First-principles data

| Crystal | System | Method | Remark | Reaction energy to the fully separated products, referenced to the separated reactants [eV] |
|---|---|---|---|---|
| amorphous HfO<sub>2</sub> surface bearing 6.7 OH groups per nm² | reaction O-H* + HfCl4 → O-HfCl3* + HCl at a full inhibitor layer of FC6H4NH2 (bound by FC6H4NH2 + OH* → C6H5NF* + H2O; 3.3 per nm²), simulation cell cross-section 1.19 nm² | r2SCAN+rVV10 | not checked against measurements; one patch of a glass that a learned potential made | -0.45 |